First-principles data

Task: estimate the DFT (r2SCAN) result for Co<sub>3</sub>Zn [Pm-3m].
Answer: density 8.80 g/cm³, energy above competing phases 94 meV/atom, cohesive energy 3.85 eV/atom and states at Fermi level 0.93 per eV per atom

Q: What does r2SCAN+rVV10 give for Gd<sub>2</sub>PBr<sub>2</sub> [P3m1]?
A: The volume is 27.6 Å³ per atom.

Task: estimate the r2SCAN+rVV10 result for NbSi<sub>2</sub>CN<sub>3</sub> [P3m1].
Answer: energy of formation -0.75 eV per atom

Task: estimate the DFT (PBE) result for CaMo2B6 [P6/mmm].
Answer: volume 9.7 Å³ per atom

Task: estimate the DFT (r2SCAN) result for Ti<sub>2</sub>Mo<sub>3</sub>As<sub>4</sub> [C2/m].
Answer: net moment 0.00 μB per atom

Q: What does DFT (r2SCAN) give for BaB<sub>6</sub>O<sub>10</sub> [P2<sub>1</sub>]?
A: The energy of formation is -2.72 eV per atom.

Q: What does DFT (PBE) give for LuGa(BO<sub>3</sub>)<sub>2</sub> [R-3]?
A: The theoretical least direct gap is 4.80 eV.

Task: estimate the DFT (r2SCAN) result for ordered Rb<sub>0.5</sub>Na<sub>0.5</sub>BeF<sub>3</sub> [P2<sub>1</sub>].
Answer: density 2.70 g/cm³, energy above competing phases 23 meV/atom and cohesive energy 4.80 eV/atom